With r2SCAN+DMFT at 600 K with a fixed double counting, paramagnetic, we obtain for alpha-Ta$_2$C (#164) (double counting: fixed, bands: r2scan, kelvin: 600) a paramagnet's gap by DMFT of 0.0 eV, a mass enhancement by DMFT of 1.06 and an instantaneous local moment by DMFT of 1.63 μB. Experimentally, Ta2C (P-3m1) has a band gap of 0 eV (a metal, no gap).
With r2SCAN+U, we obtain for BiCoO3 (Pnma) a net moment of 0.00 μB per atom.
With DFT (r2SCAN), we obtain for the PdP$_2$(100) surface (#15) a work function of 5.25 eV.
Calculations on Zr$_5$H$_8$ (#87) with DFT-PBEsol yield a density of 5.80 g/cm³, an energy above competing phases of 18 meV/atom and a states at Fermi level of 0.28 per eV per atom.
With DFT (r2SCAN), we obtain for the Hf$_4$C$_3$N(01$\bar{1}$8) surface (#166) a work function of 3.24 eV.
Calculations on NaReO$_4$ (#88) with DFT (r2SCAN) yield a shear modulus of 16 GPa and a Young's modulus of 41 GPa.
With DFT (r2SCAN), we obtain for Sr2LaRuO6 (R-3) a density of 5.74 g/cm³ and a cohesive energy of 5.71 eV/atom.
With DFT (r2SCAN), we obtain for brownmillerite-type Ca$_2$Al$_2$O$_5$ a volume of 11.3 Å³ per atom.
With DFT (r2SCAN), we obtain for the La$_3$Mn$_2$Sb$_3$O$_{14}$(10$\bar{1}$1) surface (#166) (remark: may be polar) a surface energy of 0.96 J/m².
With DFT (r2SCAN), we obtain for the Sc$_2$Ni$_2$Sn(110) surface (#65) (no spin) a surface energy of 1.53 J/m².
Calculations on PaV$_3$O$_6$ (#146) with hybrid DFT (HSE06) yield a computed band gap of 1.21 eV.
Calculations on Mn2Al (I4/mmm) with DFT (r2SCAN) yield a volume of 13.5 Å³ per atom.
With DFT (r2SCAN), we obtain for Ti$_2$CN (#166) a bulk modulus of 281 GPa.
With AMSET (on r2SCAN's bands), we obtain for Ba$_2$CdTe$_3$ (#62) a mobility of electrons in the cell of 23.9 cm²/(V s) and a mobility of holes in the cell of 12.4 cm²/(V s).
Calculations on CuFeO$_3$ (#148) with DFT (r2SCAN) yield a band gap of the r2SCAN run from which G0W0 starts of 0.43 eV.
Calculations on PdSeI2 (P-1) with optB86b-vdW yield a volume of 29.2 Å³ per atom.
With hybrid DFT (HSE06), we obtain for SrLaMnSbO$_6$ (#4) a computed least direct gap of 3.04 eV.
Calculations on KNiTiS$_3$ (#11) with DFT (r2SCAN) yield a volume of 20.4 Å³ per atom.
With r2SCAN+rVV10, we obtain for EuPdHg$_2$ (#63) a density of 12.17 g/cm³, an energy above competing phases of -24 meV/atom, a cohesive energy of 2.69 eV/atom and a states at Fermi level of 0.58 per eV per atom.
Calculations on Pd$_5$InAs (#123) with r2SCAN+rVV10 yield a volume of 15.9 Å³ per atom.
With DFT (r2SCAN), we obtain for cubic Laves phase LaAl$_2$ a density of 4.77 g/cm³, an energy above competing phases of -63 meV/atom and a states at Fermi level of 0.62 per eV per atom. In the lab, it shows a density of 4.74 g/cm³ (X-ray density).
With r2SCAN+U, we obtain for ZnCoFe4O8 (F-43m) a volume of 10.8 Å³ per atom.
Calculations on the (110) surface of Ti5In4Al (P4/mmm) with DFT (r2SCAN) yield a surface energy of 1.28 J/m².
Calculations on YMnSi (#62) with DFT (r2SCAN) yield a lead of the best altermagnetic order over the best other of -24.5 meV per magnetic atom.
With r2SCAN+rVV10, we obtain for NaAl(SO$_4$)$_2$ (#12) a shear modulus of 43 GPa and a Young's modulus of 104 GPa.
With DFT (r2SCAN), we obtain for CaZr$_2$O$_5$ (#15) (no spin) a computed least direct gap of 4.37 eV.
Calculations on CeNiSb (#216) with DFT (r2SCAN) (remark: the magnetic order is undecided) yield a largest atomic moment of 0.88 μB, a magnetisation of 0.16 T and a lead of parallel spins over the best other order of 3 meV per magnetic atom.
Calculations on the (100) surface of rock-salt LaP (Fm-3m) with DFT (r2SCAN) yield an ionization potential of 3.83 eV.
Calculations on Na$_2$Mn$_2$S$_3$ (#15) with hybrid DFT (HSE06) yield a computed least direct gap of 3.53 eV.
Calculations on Er3ZrN4 (Cmmm) with DFT (r2SCAN) yield a bulk modulus of 205 GPa.
With DFT (r2SCAN), we obtain for Zr$_5$AgBi$_3$ (#193) a volume of 22.6 Å³ per atom.
Calculations on AlGeSe$_3$ (#162) with hybrid DFT (HSE06) yield a computed least direct gap of 2.35 eV and a computed band gap with spin-orbit coupling of 1.93 eV.